Simulation summary

| Formula | System | Method | Remark | Fermi level (VBM set to zero) when doped with 10×10¹³ holes per square centimetre [meV] | Fermi level (VBM set to zero) when doped with 3×10¹³ holes per square centimetre [meV] | Fermi level (VBM set to zero) when doped with 1×10¹³ holes per square centimetre [meV] | EF − E_CBM at an electron doping of 1×10¹³ cm⁻² [meV] | EF − E_CBM at an electron doping of 3×10¹³ cm⁻² [meV] |
|---|---|---|---|---|---|---|---|---|
| an α-In2Se3-type monolayer of Ga2S3 in its polar form | the polar form is taken with its fourfold metal below and sixfold above, doped by two symmetric gates, carriers at 300 K, atoms held fixed | LDA | not checked against measurements; rough if the carriers fill a light pocket | -54 | 3 | 39 | -15 | 30 |